Compound; Case; Method; Remark; Result
gallium nitride; Ca dopant on a Ga site adjacent to the N vacancy, charge +1, spin 1/2, about Cs symmetry, nucleus: Ga with 4 N at 1.93 to 1.99 Å, 3.04 Å from the atom with the most spin, mean of 2 alike; HSE06 hybrid DFT; -; "CQ(⁶⁹Ga) 13.1 MHz; quadrupole asymmetry parameter 0.42; local spin population from Voronoi analysis 0.004 electrons; spin-up minus spin-down s occupation in the atom's PAW sphere 0.002 electrons; p-orbital spin population in the atom's PAW sphere 0.002 electrons; Nd↑ − Nd↓ in the atom's PAW sphere 0.001 electrons"
β-gallium oxide; N dopant on an O site adjacent to interstitial Ga, charge +1, spin 1/2, on the O site with 3 Ga at a mean 1.87 Å, about Cs symmetry, nucleus: Ga with 4 O at 1.85 to 2.14 Å and 1 Ga at 2.52 Å, part of the defect, 2.52 Å from the atom with the most spin; r2SCAN on HSE06 geometries; this charge is never the stable one; "CQ(⁶⁹Ga) -28.3 MHz; local spin population from Voronoi analysis 0.195 electrons"